Computed values

DFT (PBE) predicts that fcc Co has a net magnetic moment of 1.65 μB/atom. When it is measured, the saturation moment per atom is 1.7 μB (close-packed cubic).